Computed values

Calculations on InNbCu4 (F-43m) with r2SCAN meta-GGA (remark: doubtful) yield a density of states N(E) averaged over approximately E_F ± 0.2 eV of 0.511 states/eV per atom and a maximum site-projected spin moment of 1.407 μB.